Computed values

BiIn2GaS6 [P21/m] by r2SCAN + spin-orbit coupling => undoped conductivity over relaxation time (best conducting, 900 K) 0.00015 ×10¹⁸ per Ω m s, undoped conductivity over relaxation time (second, 900 K) 3.9e-05 ×10¹⁸ per Ω m s, undoped conductivity over relaxation time (third, 900 K) 2.5e-05 ×10¹⁸ per Ω m s
ordered CaTe$_{0.8}$S$_{0.2}$ [No. 71] by HSE06 + spin-orbit coupling => undoped conductivity over relaxation time (900 K) 2.3e-05 ×10¹⁸ per Ω m s
Ti$_3$AlC$_2$ MAX phase by r2SCAN + spin-orbit coupling (remark: The undoped crystal's own electrons and holes change the coefficient by 10 μV/K or more up to 10²¹ per cm³ at 300 K, up to 10²¹ at 600 K and up to 10²¹ at 900 K, and the second set's often at heavier doping and lower temperature too. Those values hang on the overlap, and on giving electrons and holes the same relaxation time. r2SCAN can close a real gap. HSE06 gives these bands no gap) => undoped conductivity over relaxation time (c, 300 K) 57 ×10¹⁸ per Ω m s, undoped conductivity over relaxation time (c, 600 K) 62 ×10¹⁸ per Ω m s, undoped conductivity over relaxation time (c, 900 K) 68 ×10¹⁸ per Ω m s
alpha-LaS$_2$ by HSE06 + spin-orbit coupling => undoped conductivity over relaxation time (600 K) 1.7e-05 ×10¹⁸ per Ω m s